DFT results

| Formula | Space group | System | Functional | Result |
|---|---|---|---|---|
| (101) Ni2Pt9CuZn3Al surface | Pmmm | - | r2SCAN | r2SCAN-calculated hydrogen adsorption energy ΔE_H -0.72 eV; OH adsorption energy (r2SCAN) -0.26 eV; ΔE(H*) − ΔE(OH*) computed with r2SCAN -0.46 eV |
| (010) IrS2 surface | P-1 | slab: large | r2SCAN | r2SCAN-calculated hydrogen adsorption energy ΔE_H -0.69 eV; CO adsorption energy (r2SCAN) -1.92 eV; ΔE(H*) − ΔE(CO*) computed with r2SCAN 1.23 eV |
| Ni2NbSn | Fm-3m | (110) surface, slab: large | r2SCAN | r2SCAN-calculated hydrogen adsorption energy ΔE_H -0.93 eV; r2SCAN-calculated nitrogen adsorption energy ΔE_N -1.85 eV; r²SCAN adsorption energy difference ΔE_H* − ΔE_N* 0.91 eV |
| (10-10) MnAl2Si surface | P63/mmc | - | r2SCAN | r2SCAN-calculated hydrogen adsorption energy ΔE_H -0.22 eV; r2SCAN-calculated nitrogen adsorption energy ΔE_N -0.82 eV; r²SCAN adsorption energy difference ΔE_H* − ΔE_N* 0.60 eV |